Calculations on H<sub>2</sub>O<sub>2</sub> + Si(OH)<sub>3</sub>(PH<sub>2</sub>) → H<sub>2</sub>O + Si(OH)<sub>3</sub>(OPH<sub>2</sub>) (in water) (1 M undissociated species in pure water, implicit solvent only) with DLPNO-CCSD(T)/CBS//B3LYP-D4 plus ωB97M-V/SMD solvation (remark: checked against only a few measurements) yield a ΔG of reaction (25 °C) of -412.0 kJ mol⁻¹.
Calculations on the aqueous reaction NH2OH + SiH2(GeH3)2 → SiH(GeH3)2(ONH2) + H2 (undissociated molecules at 1 mol/L in pure water, no explicit solvent) with ωB97M-V/SMD//B3LYP-D4 (remark: checked against only a few measurements) yield a ΔG of reaction (25 °C) of -37.0 kJ mol⁻¹ and a ΔE<sub>elec</sub> of reaction of -36.0 kJ mol⁻¹.
With DLPNO-CCSD(T)/CBS//B3LYP-D4 plus ωB97M-V/SMD solvation, we obtain for HF + Sn(OH)<sub>3</sub>(OSiF<sub>3</sub>) → SiF<sub>4</sub> + Sn(OH)<sub>4</sub> (in water) (1 M undissociated species in pure water, implicit solvent only) (remark: checked against only a few measurements; the continuum hydrates HF too weakly) a ΔG of reaction (25 °C) of -12.8 kJ mol⁻¹.
Calculations on S(O)<sub>2</sub>(OH)(OOH) + SiH<sub>3</sub>(GeH<sub>3</sub>) → H<sub>2</sub>SO<sub>4</sub> + SiH<sub>3</sub>(OGeH<sub>3</sub>) (in water) (1 M undissociated species in pure water, implicit solvent only) with ωB97M-V/C-PCM//B3LYP-D4 (remark: checked against only a few measurements) yield a ΔG of reaction (25 °C) of -445.6 kJ mol⁻¹.
With ωB97M-V/C-PCM//B3LYP-D4, we obtain for SiH<sub>3</sub>(NH<sub>2</sub>) + H<sub>2</sub>O → SiH<sub>2</sub>(OH)(NH<sub>2</sub>) + H<sub>2</sub> (in water) (1 M undissociated species in pure water, implicit solvent only) (remark: checked against only a few measurements) a ΔG of reaction (25 °C) of -88.9 kJ mol⁻¹.
With r2SCAN-D4/SMD//B3LYP-D4, we obtain for the aqueous reaction HF + SiF3(Ge(SiH3)3) → SiF4 + GeH(SiH3)3 (undissociated molecules at 1 mol/L in pure water, no explicit solvent) (remark: checked against only a few measurements; the continuum hydrates HF too weakly) a ΔG of reaction (25 °C) of -109.5 kJ mol⁻¹.
Calculations on the aqueous reaction Si(CH3)3(OSi(OH)3) + H3PO4 → Si(OH)(CH3)3 + Si(OH)3(OP(O)(OH)2) (undissociated molecules at 1 mol/L in pure water, no explicit solvent) with ωB97M-V/SMD//B3LYP-D4 (remark: checked against only a few measurements) yield a ΔG of reaction (25 °C) of 13.1 kJ mol⁻¹ and a ΔE<sub>elec</sub> of reaction of 12.7 kJ mol⁻¹.
With r2SCAN-D4/SMD//B3LYP-D4, we obtain for the aqueous reaction H3PO4 + SiF(OH)2(CH2SiH3) → SiH3(CH3) + SiF(OH)2(OP(O)(OH)2) (undissociated molecules at 1 mol/L in pure water, no explicit solvent) (remark: checked against only a few measurements) a ΔG of reaction (25 °C) of -81.2 kJ mol⁻¹.
Calculations on the aqueous reaction HF + SiF3(OAl(OH)2(H2O)) → SiF4 + Al(OH)3(H2O) (undissociated molecules at 1 mol/L in pure water, no explicit solvent) with ωB97M-V/C-PCM//B3LYP-D4 (remark: checked against only a few measurements) yield a ΔG of reaction (25 °C) of 19.0 kJ mol⁻¹.
With LC-ωPBE-D3(BJ)/SMD//B3LYP-D4, we obtain for HF + Si(OH)<sub>3</sub>(PH<sub>2</sub>) → SiF(OH)<sub>3</sub> + PH<sub>3</sub> (in water) (1 M undissociated species in pure water, implicit solvent only) (remark: checked against only a few measurements; the continuum hydrates HF too weakly) a ΔG of reaction (25 °C) of -121.5 kJ mol⁻¹.
Calculations on SiF<sub>3</sub>(SiH<sub>2</sub>SiH<sub>3</sub>) + H<sub>2</sub>O<sub>2</sub> → SiF<sub>3</sub>(OSiH<sub>2</sub>SiH<sub>3</sub>) + H<sub>2</sub>O (in water) (1 M undissociated species in pure water, implicit solvent only) with LC-ωPBE-D3(BJ)/SMD//B3LYP-D4 (remark: checked against only a few measurements) yield a ΔG of reaction (25 °C) of -514.8 kJ mol⁻¹.
With ωB97M-V/SMD//B3LYP-D4, we obtain for the aqueous reaction S(O)2(OH)(OOH) + Si(OH)(GeH3)3 → H2SO4 + Si(OH)(GeH3)2(OGeH3) (undissociated molecules at 1 mol/L in pure water, no explicit solvent) (remark: checked against only a few measurements) a ΔG of reaction (25 °C) of -468.3 kJ mol⁻¹ and a ΔE<sub>elec</sub> of reaction of -472.2 kJ mol⁻¹.
With ωB97M-V/C-PCM//B3LYP-D4, we obtain for the aqueous-phase reaction H<sub>3</sub>PO<sub>4</sub> + In(OH)<sub>2</sub>(OInF<sub>2</sub>(H<sub>2</sub>O))(H<sub>2</sub>O) -> P(O)(OH)<sub>2</sub>(OInF<sub>2</sub>(H<sub>2</sub>O)) + In(OH)<sub>3</sub>(H<sub>2</sub>O) (1 M undissociated species in pure water, implicit solvent only) (remark: checked against only a few measurements) a ΔG of reaction (25 °C) of 9.4 kJ mol⁻¹.
With ωB97M-V/SMD//B3LYP-D4, we obtain for SiH(NH<sub>2</sub>)<sub>2</sub>(SiH<sub>3</sub>) + H<sub>2</sub>O<sub>2</sub> → SiH(NH<sub>2</sub>)<sub>2</sub>(OSiH<sub>3</sub>) + H<sub>2</sub>O (in water) (1 M undissociated species in pure water, implicit solvent only) (remark: checked against only a few measurements) a ΔG of reaction (25 °C) of -544.5 kJ mol⁻¹ and a ΔE<sub>elec</sub> of reaction of -563.5 kJ mol⁻¹.
Calculations on HF + Ge(GeH<sub>3</sub>)<sub>3</sub>(OGeH<sub>3</sub>) → GeF(GeH<sub>3</sub>)<sub>2</sub>(OGeH<sub>3</sub>) + GeH<sub>4</sub> (in water) (1 M undissociated species in pure water, implicit solvent only) with r2SCAN-D4/SMD//B3LYP-D4 (remark: checked against only a few measurements; the continuum hydrates HF too weakly) yield a ΔG of reaction (25 °C) of -48.0 kJ mol⁻¹.
Calculations on the reaction producing Sc(OH)<sub>2</sub>(NH<sub>2</sub>)(H<sub>2</sub>O) plus ScF<sub>3</sub>(H<sub>2</sub>O) from Sc(OH)<sub>2</sub>(NHScF<sub>2</sub>(H<sub>2</sub>O))(H<sub>2</sub>O) and HF in aqueous medium (1 M undissociated species in pure water, implicit solvent only) with DLPNO-CCSD(T)/CBS//B3LYP-D4 plus ωB97M-V/SMD solvation (remark: checked against only a few measurements; the continuum hydrates HF too weakly) yield a ΔG of reaction (25 °C) of -110.4 kJ mol⁻¹.